| formula | symmetry | case | theory | maximum minus minimum axial CTE (300–1600 K, uMLIP MD) [ppm/°C] |
|---|---|---|---|---|
| Hf2Co3Ni4 | C2/m | temperature: 1600 | PET-OMat | 14.9 |